First-principles data

Q: What does HSE06 hybrid DFT give for Ge on Al's site next to Zr on Al's site in α-Al2O3 (R-3c) (charge -1, spin 1/2, about C3 symmetry)?
A: The net spin on all the Al atoms is 0.02 electrons, the net spin on all the Ge atoms is 0.41 electrons, the net spin on all the O atoms is 0.38 electrons and the net spin on all the Zr atoms is 0.19 electrons.

Task: estimate the DD-PBE0 on HSE06 geometries result for a complex of yttrium substituting for aluminum and gallium substituting for aluminum in aluminum nitride (charge state +1, total spin 1/2, approximate point group C1).
Answer: net spin on all the Al atoms 0.00 electrons, net spin on all the Ga atoms -0.01 electrons, net spin on all the N atoms 0.95 electrons and net spin on all the Y atoms 0.05 electrons